Simulation summary

1. W at the Σ17 (530)[001] symmetric tilt boundary in bcc Mo, one solute atom per 0.87 nm²: RPBE (remark: only its sign in r2SCAN was checked against measurements) free-surface minus interface segregation energy per solute atom (Rice-Wang, negative = embrittling), with the most stable site on either fracture surface -0.02 eV